First-principles data

Task: estimate the HISS result for LaMn2BSi2 (#123).
Answer: density of states within about 0.4 eV of the Fermi level 0.210 states/eV per atom, spin polarisation near the Fermi level 49.75 % and largest spin moment on one atom 1.543 μB